Computed values

| compound | space group | system | method | remark | substitutional energy [eV] |
|---|---|---|---|---|---|
| SiGe | Cm | Mn substituting for Si (next to 3 Ge and 1 Si), 1 in 18 | DFT-LDA | doubtful: it includes the strain energy of another functional's geometry | 2.6 |